Simulation summary

According to HSE06+D3, Te3O7 [C2/c] has a formation energy per atom of -0.82 eV per atom.

At the r²SCAN level, ordered Sn₀.₅Ge₀.₅O₂ [Cmmm, orthorhombic] (temperature: 300, grain: 20) shows a phonon thermal conductivity along the c axis at 300 K from r2SCAN Boltzmann transport calculations of 38.97 W/(m·K).